Simulation summary

r²SCAN predicts that the (0001) surface of ScTi4Co3Pd12 [R3m] has a surface energy γ of 1.58 J/m².
r²SCAN gives the (013) surface plane of NiCrSm2Si4 [Pmmn] a surface energy γ of 1.55 J/m².
r²SCAN predicts that the (011) surface plane of MoLaN3 [Pna21] (remark: may be polar) has a surface energy γ of 0.96 J/m².
r²SCAN gives the (101) surface of Ti4MnGa3 [P4/mmm] a surface energy γ of 1.84 J/m².
GGA-PBEsol gives the (105) surface plane of Fe2YGe2 [I4/mmm] a surface energy γ of 1.65 J/m².
r2SCAN+rVV10 gives the (120) surface plane of GaSe [Pnnm] a surface energy γ of 0.46 J/m².
r2SCAN+rVV10 gives the (001) surface plane of MgSb2S4 [Cmc21] a surface energy γ of 0.18 J/m².
r²SCAN predicts that the (21-30) surface of NbWFe4 [P63mc] has a surface energy γ of 2.92 J/m².
r²SCAN predicts that the (210) surface plane of ordered Rb0.25K0.75Si [P-43n] has a surface energy γ of 0.31 J/m².
GGA-PBEsol gives the (11-20) surface plane of Ir3ZrRhBi3O14 [R-3m] a surface energy γ of 1.13 J/m².
r2SCAN+rVV10 predicts that the (102) surface plane of VSBr [P21/m] has a surface energy γ of 0.25 J/m².
r²SCAN predicts that the (001) surface of Zn2CrN3 [Cmc21] has a surface energy γ of 1.16 J/m².
r²SCAN predicts that the (331) surface plane of PdRhCo6 [Fm-3m] has a surface energy γ of 2.33 J/m².
GGA-PBEsol predicts that the (001) surface plane of CuNiSrLi2N2 [I-4m2] (non-spin-polarized) has a surface energy γ of 0.45 J/m².
r2SCAN+rVV10 predicts that the (011) surface of AgPSe [Pnma] has a surface energy γ of 0.40 J/m².
r²SCAN predicts that the (0001) surface of Pd2SnF12 [R-3] has a surface energy γ of 0.03 J/m².
r²SCAN predicts that the (103) surface plane of NbCu3S4 [I-4] (remark: may be polar) has a surface energy γ of 0.42 J/m².
r2SCAN+rVV10 predicts that the (100) surface of Sc4As3 [Pnma] has a surface energy γ of 1.38 J/m².
r2SCAN+rVV10 predicts that the (112) surface plane of Sr3C4Te [C2/m] has a surface energy γ of 0.45 J/m².
r2SCAN+rVV10 predicts that the (121) surface of VTe2 [Pnnm] has a surface energy γ of 0.84 J/m².
r2SCAN+rVV10 predicts that the (100) surface of Pb2HfO4 [Pbam] has a surface energy γ of 0.58 J/m².
r²SCAN predicts that the (100) surface of NaRa4B3N6 [Im-3m] has a surface energy γ of 0.68 J/m².
r²SCAN gives the (101) surface plane of MnSi [P4/mmm] a surface energy γ of 1.05 J/m².
r²SCAN predicts that the (11-1) surface plane of Ti2GaSbO8 [P2/c] has a surface energy γ of 1.29 J/m².
r2SCAN+rVV10 predicts that the (001) surface plane of TiBaCs2Se5 [P212121] has a surface energy γ of 0.39 J/m².
r²SCAN predicts that the (321) surface plane of Ca4LiB3N6 [Im-3m] (remark: may be polar) has a surface energy γ of 1.36 J/m².
r²SCAN predicts that the (111) surface plane of InPd2Ti2 [P4/mbm] (remark: perhaps lowered by a distortion) has a surface energy γ of 1.61 J/m².
r²SCAN gives the (11-20) surface of NaF3 [R-3m] a surface energy γ of 0.27 J/m².
r²SCAN gives the (0001) surface plane of Cu5Co3 [R-3m] a surface energy γ of 1.56 J/m².
r²SCAN gives the (221) surface plane of AlNiNb6 [Pm-3] a surface energy γ of 2.26 J/m².
r²SCAN predicts that the (10-10) surface of V3Mn3RuGa [R-3m] has a surface energy γ of 2.23 J/m².
r²SCAN gives the (100) surface plane of AlBaNaTeO6 [F-43m] (remark: may be polar) a surface energy γ of 1.19 J/m².